DFT results

DFT (PBEsol) gives a neutral Sc-on-In antisite defect (Sc_In) in ScInN2 (R-3m, No. 166) (28-atom cell, from the pure elements) a defect formation energy of -4.4 eV.